Simulation summary

PBEsol + Landauer transport predicts that molybdenum at the (21-31) twin interface in hexagonal close-packed ruthenium (substituting for Ru, 3.21 solute atoms per nm²) (remark: the same calculation in r2SCAN missed its lab check on pure metals' clean boundaries; may not be converged) has a segregation-induced change in GB specific resistance of 0.061 fΩ m², an area-normalized resistance of 0.828 fΩ m², a mean electron reflection probability of 55.5 % and a Landauer G/A of 0.6705 ×10¹⁵ S/m². ωB97X-D3(BJ) gives gaseous Mo(CO)2(N2) (name: dicarbonyl(dinitrogen)molybdenum) a Hirshfeld charge q(Mo) of 0.48 e, a q_Hirshfeld per CO ligand of -0.21 e and a Hirshfeld charge on the dinitrogen ligand of -0.07 e. DD-PBE0 gives an O vacancy occupied by a single H atom in amorphous In-Ga-Zn-O (In:Ga:Zn = 1:4:1) (mean over sites) (remark: a learned potential made the glass; not checked against measurements; some of its traps are shallow in r2SCAN, and may ionise in a larger cell) an Ec − ε(+1/−1) of -0.06 eV and a (+1/-1) charge transition level below the conduction band minimum, after any downhill hop in each charge state of -0.13 eV. B2GP-PLYP-D3(BJ)//ωB97X-D3(BJ) predicts that gaseous GeMe3(NH2) (name: aminotrimethylgermane) (remark: not checked against measurements) has an IP_vert of 9.10 eV and an adiabatic ionisation potential (AIP) of 8.40 eV. ωB97M-V/C-PCM//B3LYP-D4 predicts that the aqueous-phase reaction between H2O and Si(OH)(AsH2)(SiH3)2 forming Si(OH)2(AsH2)(SiH3) and SiH4 (undissociated molecules at 1 mol/L in pure water, no explicit solvent) (remark: checked against only a few measurements) has a free-energy change ΔG from reactants to products at 25 °C of -110.7 kJ/mol. DFT-r2SCAN gives Ni on Nb's site in Nb2N (P-31m) (rich limits set by the pure elements or spontaneous vacancies, ignoring other compounds) (remark: not checked against measurements) a defect formation energy of dissolved Ni, Nb-rich chemical potentials, bulk Ni reference of 2.44 eV and a defect formation energy of dissolved Ni, N-rich chemical potentials, bulk Ni reference of 0.86 eV. r²SCAN with half a core hole gives an O atom (neighbours Ga at 1.82 Å (which has 4 O), Zn at 1.99 Å (5 O), In at 2.08 Å (6 O); 3.38 Å from the defect) at an O vacancy (charge 0; the missing O was bonded to 1 In and 2 Ga; nearest metals Ga at 1.5 Å, In at 1.7 Å, Ga at 2.9 Å, In at 3.0 Å and Zn at 3.2 Å) in In-Ga-Zn oxide (amorphous, 4:2:3 metal atomic ratio) (remark: such values missed their lab check; a learned potential made the glass) a chemical shift of the O K absorption edge onset vs. the same atom with the defect absent of -0.25 eV and a centre-of-gravity shift of the O K-edge absorption spectrum with respect to the same atom in the defect-free cell of 0.17 eV. r²SCAN ΔSCF on r²SCAN+rVV10 geometries predicts that an N atom (in C6H18MoN3; bonded to 2 C and Mo; one of 3 alike) of reacted Mo(NMe2)4 (split into C6H18MoN3 (on O) and C2H6N (on Si)) on dried amorphous SiO2 surface with strained, exposed Si and a free OH density of 1.4 nm⁻² (coverage 0.69 per nm²) (remark: its lab check passed, but had no case like this; one small patch, and a learned potential made the glass; the surface is metastable, as it has a lower form; other products may be lower) has a N 1s core-electron binding energy (CEBE) from the adsorbate-free substrate's vacuum level on a scale anchored to one measured line of 403.26 eV. DFT-r2SCAN predicts that bcc W(110) under a monolayer of hexagonal BN (114 Å² surface cell) (remark: not checked against measurements) has a share of surface-reflected electrons that conserve k∥ of 1 and a fraction of electron reflection that is interband of 0.04. PBE0-D3(BJ)/SMD//B3LYP-D4 gives Si–O bond cleavage in Si(OH)3-OAl(OH)2(H2O) (aluminum silicate cluster model) by HF2⁻ in aqueous solution (3 further explicit waters, etchant at 1 mol/L, associative path) (remark: this method missed its lab check; includes the metal's uptake of water; the metal may hold too few waters; forms with a further bridge, which can be much lower, were left out) a Gibbs free energy of the product complex relative to the separated reactants at 25 °C of -19.9 kJ/mol. r²SCAN+rVV10 gives rutile TiO2 with 2 Al for Ti and 1 O vacancy in 8 formula units (lowest arrangement found, (100) film at +1% biaxial strain, space group P1, the ideal rutile cell's axes) (remark: this method missed its lab check; r2SCAN+rVV10 missed a lab check of how strain shifts anatase's soft mode; undoped rutile TiO2 comes out much too soft) a soft-mode wavenumber along a of 274 cm^-1, a soft-mode frequency along the b axis of 274 cm^-1, a polar soft-mode frequency ωSM along c of 130 cm^-1, a ratio of the soft-mode dielectric strength to the ionic permittivity along a of 0.19, a fraction of the b-axis ionic permittivity due to the soft mode of 0.23 and a fractional soft-mode contribution to ε_ion along c of 0.45. RPBE on r²SCAN+rVV10 geometries predicts that one iridium atom on free-standing monolayer 1H-MoTe2 with oxygen in place of one tellurium of the upper face (remark: not checked against measurements; may not be converged) has a cross-layer diffusion barrier from the global-minimum site of 1.28 eV.